DFT results

[RPBE] HfTa₃NbC₅ in Imm2, no. 44, +1.5% biaxial strain in the (001) plane: average DOS within approximately ±0.2 eV of the Fermi level = 0.293 states/eV per atom
[HSE06@PBE] monoclinic zirconia, -2.25% biaxial strain in the (010) plane: calculated bandgap energy = 5.7 eV [experiment: unstrained ZrO2 (monoclinic, P21/c): band gap = 5.83 eV (direct)]
[CHGNet 0.3.0 (machine-learned potential)] Ba4FeNiO8 in Pc: lowest q = 0 optical phonon frequency ν_opt (minus sign if imaginary) = 35.79 cm^-1
[r2SCAN meta-GGA] CoCl2, sheet, +4% uniaxial strain along a shortest lattice vector: highest spin moment of any atom = 2.636 μ_B
[optB88-vdW] TaNb₂Ru₉ in P4/mmm, no. 123, -1.6% uniaxial strain along [110]: calculated bandgap energy = 0.0 eV
[r2SCAN meta-GGA] Pt2CuAl6 in P-3m1, at 4 GPa: volume = 16 A^3/atom
[PBEsol0] HfSn₂GeO₈ in P2/m, no. 10: calculated minimum direct band gap = 3.609 eV
[HSE06@PBE] yttrium orthoaluminate in R-3c, no. 167, +1.12% shear strain between [0001] and [1-100]: calculated bandgap energy = 7.0 eV
[DFT (PBEsol)] Na6Se2O8FCl in Fm-3m: Poisson's ratio (Hill) = 0.254, isotropic aggregate VP = 5.033 km s⁻¹, transverse acoustic velocity vT in polycrystalline form = 2.889 km s⁻¹, elastic Debye temperature θD = 381.3 K
[DFT (PBEsol)] KNa₂LiO₂ in I4mm, no. 107: lowest q = 0 optical phonon frequency ν_opt (minus sign if imaginary) = 52.81 cm^-1, direction-averaged optical dielectric constant = 3.208, orientationally averaged refractive index in the long-wavelength limit = 1.791
[PET-OMat-S (machine-learned potential)] Ta2WCo9 in R3m: isotropic shear modulus μ (Hill approximation) = 121.4 GPa, VRH Young's modulus = 310.0 GPa, single-crystal elastic constant C11 = 410.6 GPa, single-crystal elastic constant C12 = 163.7 GPa, single-crystal elastic constant C13 = 126.8 GPa, single-crystal elastic constant C33 = 431.4 GPa
[DFT (PBEsol)] CdZnGa₄O₈ in F-43m, no. 216, -2.4% biaxial strain in the (110) plane: strain energy = 12.04 meV atom⁻¹, mean in-plane stress (negative in compression) = -7.093 GPa